DFT results

At the transition-state theory on RPBE with r2SCAN+rVV10's prefactor level, a single Co atom adsorbed on a pseudomorphic Cu bilayer on Ru(0001) (remark: not checked against measurements; the added element's arrangement is assumed; the prefactor is assumed, and may be tenfold off) shows a k$_{ex}$ per path, adatom ↔ surface atom (T = 25 °C) of 1100 s⁻¹, a k$_{ex}$ per path, adatom ↔ surface atom (T = 100 °C) of 95000 s⁻¹, a k$_{ex}$ per path, adatom ↔ surface atom (T = 250 °C) of 1.5e+07 s⁻¹ and a k$_{ex}$ per path, adatom ↔ surface atom (T = 400 °C) of 2.5e+08 s⁻¹.

According to rev-vdW-DF2, Co(EtCp)2 adsorbed on Si-terminated CoSi2(111) precovered with 2.0 (EtCp) per nm² (lateral cell area: 1.49 nm²) (remark: this method missed its lab check on clean surfaces; includes a transfer of charge that depends on the cell, and is probably overstated; the search may have missed a lower arrangement of the layer) has a weakening of adsorption relative to the clean surface (positive if weaker) of 0.84 eV.